First-principles data

| compound | functional | remark | log10 of the forward rate constant in s⁻¹ (200 °C) | log10 of the forward rate constant in s⁻¹ (300 °C) | log10 of the forward rate constant in s⁻¹ (400 °C) | log10 of the backward rate constant in s⁻¹ (300 °C, per site at unit coverages) | log10 of the reaction probability per collision from the gas (300 °C) |
|---|---|---|---|---|---|---|---|
| H-transfer step from adsorbed CH3CHNCH3 to the Ru(10-11) surface, CH3CHNCH3* → CH3CNCH3* + H* | harmonic transition-state theory on rev-vdW-DF2 | this method missed its lab check on barriers | 12.9 | 13.0 | 13.0 | 6.4 | 0.0 |